{"compound": "tetragonal Fe1 Nb4 Ta3", "space_group": "P4/mmm", "system": "neutral V_Ta (14-fold site), 32-atom cell, from the pure elements", "method": "r²SCAN+rVV10", "remark": "doubtful: it includes the strain energy of another functional's geometry", "formation enthalpy [eV]": 3.14}
{"compound": "hexagonal C2 Hf1 Ta3", "space_group": "P6_3/mmc", "system": "neutral V_Ta (6-fold site), 48-atom cell, from the pure elements", "method": "PET-OMAD-S (machine-learned potential)", "formation enthalpy [eV]": 5.11}
{"compound": "NiAgCu2", "space_group": "I4/mmm", "system": "neutral H interstitial, 32-atom cell, from the pure elements", "method": "PET-OMat-S (machine-learned potential)", "formation enthalpy [eV]": 0.21}
{"compound": "K2MgC2O6", "space_group": "R-3m", "system": "neutral C vacancy, 44-atom cell, from the pure elements", "method": "LDA", "remark": "doubtful: it includes the strain energy of another functional's geometry", "formation enthalpy [eV]": 10.50}
{"compound": "W3MoSSe7", "space_group": "Pm", "system": "neutral Se vacancy (site 4 of 7), 24-atom cell, from the pure elements", "method": "PET-OMat-S (machine-learned potential)", "remark": "doubtful: it includes the strain energy of another functional's geometry", "formation enthalpy [eV]": 2.87}
{"compound": "rhombohedral Al5 P2 Sb3", "space_group": "R3m", "system": "neutral V_Sb (site 1 of 3), 70-atom cell, from the pure elements", "method": "LDA", "remark": "doubtful: it includes the strain energy of another functional's geometry", "formation enthalpy [eV]": 2.94}
{"compound": "Sn5HgSe6", "space_group": "C2/m", "system": "neutral Se vacancy (site 1 of 2), 36-atom cell, from the pure elements", "method": "HSE06", "remark": "doubtful: it includes the strain energy of another functional's geometry", "formation enthalpy [eV]": 0.18}
{"compound": "Ca2H3Br", "space_group": "P-3m1", "system": "neutral Ca vacancy, 54-atom cell, from the pure elements", "method": "PBEsol", "remark": "doubtful: the cell, or its vacuum, may be too small for this result", "formation enthalpy [eV]": 3.41}
{"compound": "trigonal Al3 Ga4 In1 N8", "space_group": "P3m1", "system": "neutral V_N (site 8 of 8), 48-atom cell, from the pure elements", "method": "WC", "remark": "doubtful: it includes the strain energy of another functional's geometry", "formation enthalpy [eV]": 5.35}
{"compound": "tetragonal Co2 Mn1 Sn1", "space_group": "P4/mmm", "system": "neutral Co_Mn, 32-atom cell, from the pure elements", "method": "r2SCAN", "formation enthalpy [eV]": 0.36}
{"compound": "Si7C4Ge3", "space_group": "P1", "system": "neutral Si vacancy (site 6 of 7), 28-atom cell, from the pure elements", "method": "PBEsol", "remark": "doubtful: the cell, or its vacuum, may be too small for this result", "formation enthalpy [eV]": 4.23}
{"compound": "tetragonal Al1 Fe1 Si1", "space_group": "I4mm", "system": "neutral V_Fe, 27-atom cell, from the pure elements", "method": "PBEsol", "formation enthalpy [eV]": 2.14}
{"compound": "monoclinic As6 Co1 Pd1", "space_group": "C2/m", "system": "neutral O_i, 32-atom cell, from the pure elements", "method": "AM05", "remark": "doubtful: it includes the strain energy of another functional's geometry", "formation enthalpy [eV]": -0.58}
{"compound": "rhombohedral Cl6 Na2 Sn1 Sr1", "space_group": "R3", "system": "neutral V_Na (site 1 of 2), 30-atom cell, from the pure elements", "method": "PBEsol", "formation enthalpy [eV]": 3.41}
{"compound": "cubic Hf2 Ir1 Mn1", "space_group": "Fm-3m", "system": "neutral V_Hf, 32-atom cell, from the pure elements", "method": "PBEsol", "formation enthalpy [eV]": 4.30}
{"compound": "orthorhombic Ca5 Mg1 Zn2", "space_group": "Fmmm", "system": "neutral Zn_i, 32-atom cell, from the pure elements", "method": "rev-vdW-DF2", "remark": "doubtful: it includes the strain energy of another functional's geometry", "formation enthalpy [eV]": 0.10}